First-principles data

otherwise H-saturated Si(001)(2×1), reaction Si2Cl6(g) → Si2Cl5* + Cl* (dissociative adsorption) at neighbouring atoms of two dimers in one row (bare Si and bare Si), 2.36 nm² slab cell / r2SCAN+rVV10 / R(Si-Si) in the transition-state geometry, new bond: 2.62 angstrom / d(Cl–Si) at the TS (bond formed): 3.29 angstrom / TS bond length of the Si–Cl bond that is cleaved: 2.16 angstrom / lower limit of the transition-state imaginary frequency: 52 cm^-1